As1 Ca2 H1 in P-6m2, No. 187, at 6 GPa / r2SCAN / hole mass (harmonic mean over directions): 1.076 m_e
Ga1 In2 N5 Sc2 in Cm, No. 8 / PBE / hole mass (harmonic mean over directions): 0.481 m_e
As2 Ga5 P2 Sb1 in I-4m2, No. 119 / r²SCAN+rVV10 / hole mass (harmonic mean over directions): 0.150 m_e
Sc2InN3 in P-3m1 / PBE / hole mass (harmonic mean over directions): 0.404 m_e
Ge1 O2 Zn1 in P4mm, No. 99 / r2SCAN (remark: doubtful) / hole mass (harmonic mean over directions): 0.950 m_e
Na2AgBi3S6 in C2/m / r2SCAN / hole mass (harmonic mean over directions): 0.514 m_e
WMoS3Se in Cm, -3% biaxial strain in the (100) plane / PBE+D3(BJ) / hole mass (harmonic mean over directions): 0.950 m_e / energy relative to the unstrained cell: 30.02 meV/atom / mean in-plane stress, positive in tension: -9.252 GPa
Cs2LiInCl6 in R-3m, +1.6% biaxial strain in the (0001) plane / PBEsol / hole mass (harmonic mean over directions): 1.670 m_e / energy relative to the unstrained cell: 1.426 meV/atom / mean in-plane stress, positive in tension: 0.586 GPa
Ge1 Hf3 O8 in P2/m, No. 10, at 3 GPa / LAK / hole mass (harmonic mean over directions): 1.906 m_e
cubic strontium nickel tungstate in Fm-3m, No. 225, -2.4% (111) biaxial strain, out-of-plane dimension fixed / PBEsol (remark: doubtful) / hole mass (harmonic mean over directions): 0.675 m_e
In2 N5 Sc2 Y1 in Imm2, No. 44, (001)-plane biaxial strain: +2% / r2SCAN / hole mass (harmonic mean over directions): 0.371 m_e / energy relative to the unstrained cell: 12.40 meV/atom / mean in-plane stress, positive in tension: 7.696 GPa
Ge1 Si3 in Cm, No. 8, [100] axis strained by +1.5%, remaining dimensions unchanged / PBEsol / hole mass (harmonic mean over directions): 0.178 m_e / energy relative to the unstrained cell: 2.496 meV/atom / uniaxial stress, positive in tension: 2.541 GPa